First-principles data

| compound | system | method | result |
|---|---|---|---|
| the second intermediate in the aqueous cleavage of the Si-Ge bond of Si(GeH3)(OH)2-GeH3 (a cluster model of SiGe) by OH⁻ | 3 further explicit waters, etchant at 1 mol/L, associative path; at this point: with the bond broken and a new group on the center | B3LYP-D4/C-PCM | Si-Ge distance (bond to the leaving group) 4.137 Å |
| the third transition state in the aqueous cleavage of the Si-Ge bond of Si(GeH3)(OH)2-GeH3 (a cluster model of SiGe) by HF2⁻ | 3 further explicit waters, etchant at 1 mol/L, associative path; at this point: H transfer | B3LYP-D4/C-PCM | Si-Ge distance (bond to the leaving group) 4.845 Å; magnitude of the imaginary frequency 730 cm-1 |
| SiHF2-GeH3 cluster model of SiGe at the first transition state of silicon–germanium bond scission by HF2⁻ in water | 3 further explicit waters, etchant at 1 mol/L, associative path; at this point: Si-F forms | B3LYP-D4/C-PCM | Si-Ge distance (bond to the leaving group) 2.377 Å; magnitude of the imaginary frequency 84 cm-1; Si-F distance (forming bond) 2.370 Å; angle between the forming bond and the bond to the leaving group 79 degrees |
| first intermediate in the cleavage of the Si–Ge bond of the SiGe cluster model SiH2(GeH3)-GeH3 by HF2⁻ in water | 3 further explicit waters, etchant at 1 mol/L, associative path; at this point: adduct | B3LYP-D4/C-PCM | Si-Ge distance (bond to the leaving group) 2.496 Å; Si-F distance (new bond) 1.984 Å; angle between the new bond and the bond to the leaving group 176 degrees |